[the study of doping limits (r2SCAN, against HSE06's band edges)] monoclinic InGaO3 (space group C2/m): p-type doping limit relative to the valence band maximum = 0.82 eV, n-type Fermi-level pinning position below the conduction band edge = -1.80 eV
[the study of doping limits (r2SCAN, against HSE06's band edges)] ZnIn2SnAs4 (space group I-42m): p-type doping limit relative to the valence band maximum = 0.07 eV, n-type Fermi-level pinning position below the conduction band edge = -0.43 eV